DFT results

crystal; space group; theory; remark; formation energy [eV per atom]
Hg₃Zn₃Se₂S₄; Cm; PET-MAD-S 1.6 (machine-learned potential); -; -0.58
MoZnSb; I4mm; DFT-LDA; -; 0.13
Ni₄Ru; R-3m; GGA-PBEsol; -; 0.11
La₆Ge₂SeS₃; C2; GGA-PBEsol; -; -1.77
GaMn₂C; C2/m; GGA-PBEsol; doubtful: it relaxed to a cell whose proportions differ from the given one's by over 8%; -0.17
Mo₃HfC₄; Cmmm; r2SCAN meta-GGA; -; -0.22
ZrInNaF₆; P312; r2SCAN+SOC; -; -3.30
WGe₂; I4/mmm; RPA@r2SCAN; -; 0.06
SnMoScN; P-6m2; BEEF-vdW; -; -0.65
ScLaSe₃; Pnma; PET-OMat-S+D3(BJ) (machine-learned potential); -; -1.92
NiHf₆Sb₂; P-62m; PET-OMat-S (machine-learned potential); -; -0.46
Ga₂B₅N₆P; R3m; HSE06 hybrid DFT; -; -0.47
Ge2Si5C; Pmm2; DFT-LDA; doubtful: it includes the strain energy of another functional's geometry; 0.19
SnMgBaSe₄; P4/nbm; GGA-PBEsol; -; -1.13
Ta₆Ge₂P; P-62m; r2SCAN meta-GGA; -; -0.46
RbCsH₂I₄; I422; GGA-PBEsol; -; -0.95
NbK₂RbO₄; I-42m; GGA-PBEsol; -; -2.20
NbHf₂Ag₂PO₁₀; C2; GGA-PBEsol; -; -2.37
Ni₂Co₂GeSi; P4mm; optB88-vdW; doubtful: it includes the strain energy of another functional's geometry; -0.22
GaZnPd₄P; P4/mmm; r2SCAN meta-GGA; -; -0.50
Co₂RuFeZr₂Sc₂; I4mm; BEEF-vdW; -; -0.40
AlGaB₂N₄; Amm2; GGA-PBEsol; -; -0.88
CrCaBr₅Cl; P1; r2SCAN+rVV10; -; -1.57
Au₅Os; Cmmm; DFT-LDA; doubtful: it includes the strain energy of another functional's geometry; 0.43